bare (110)-oriented molybdenum surface, surface Mo atom (bonded to 10 Mo, and to O of the adsorbate; 0.2 Å above the adsorbate-free surface's top heavy atom; one of 3 alike) beside intact adsorbed Hf(OMe)4, coverage 0.89 per nm² by r2SCAN on r2SCAN+rVV10 geometries -> ground-state Bader charge of Mo 0.28 e, Bader charge on core-ionised Mo, counting the hole's positive charge -0.16 e, initial-state ΔBE(Mo 3d5/2) range across like atoms (max − min) 0.20 eV